Compound  Space group  Case  Method  Remark  Result  lab value
C18H14O2S2  P-1, no. 2  at a pressure of 4 GPa  r2SCAN+D3(BJ)-ATM  doubtful  conduction-band effective mass 0.91 m₀  -
GeCu3O4  Pc, no. 7  -  optPBE-vdW  doubtful: it includes the strain energy of another functional's geometry  E_f -0.91 eV atom⁻¹  -
TiNi3  P6_3/mmc, no. 194  -  WC  doubtful: it includes the strain energy of another functional's geometry  E_f -0.50 eV atom⁻¹  TiNi3 (hexagonal, P63/mmc): formation enthalpy -33.5 kcal/mol, or -0.363 eV/atom (298 K)
Sn2Hg2SeTe3  P3m1  -  vdW-DF-C09  doubtful: it includes the strain energy of another functional's geometry  E_f -0.01 eV atom⁻¹  -
In5GaN2As4  Cm, no. 8  -  r2SCAN  -  average volume per atom 22.8 A^3/atom  -
Cd4ZnSeTe4  Cm, no. 8  -  r2SCAN  -  average volume per atom 32.4 A^3/atom  -
Sc3Pd2GaSn3  P-6, no. 174  -  r2SCAN+SOC  -  electronic DOS in a window of about ±0.2 eV centered on the Fermi energy 0.487 states/eV per atom  -
TiS2  P63/mmc  -  PET-OMat-S (machine-learned potential)  doubtful: it includes the strain energy of another functional's geometry  relative energy vs. the C2/m polymorph -13.97 meV/atom  -
Ru3Pt  Imm2  -  HSE06  -  average volume per atom 13.6 A^3/atom  -
In5GaP5Sb  Pmm2  -  PBEsol  -  average volume per atom 25.8 A^3/atom  -
LiSc2OsO6  P2_1/c, no. 14  under biaxial strain of +0.5% in the (001) plane  MACE-MPA-0 (machine-learned potential)  -  strain energy 0.364 meV/atom; mean in-plane stress σ∥ (positive = tensile) 0.969 GPa  -
SrSi2-type BaSi2  -  (001)-plane biaxial strain: +1.5%, cell clamped out of plane  r2SCAN  -  lowest Γ-point phonon frequency excluding acoustic modes (imaginary reported as negative) 54.97 cm^-1  -